Computed values

Ga4As2PBi (P-42m); HSE06; mixing energy relative to Ga4As3Bi and Ga4P3Bi in the P-43m structure 2.465 meV atom⁻¹